compound  space group  system  method  Curie temperature from linear response [K]  lab value
L10 CoPt  -  transition: Curie  r2SCAN linear response, Monte Carlo  1025  CoPt (phase not stated): Curie temperature = 480 °C (polycrystal, cast and annealed, 77 wt% Pt)
trigonal iron cobalt silicide FeCoSi  P-3m1, no. 164  transition: Curie  r2SCAN linear response, Monte Carlo  1058  -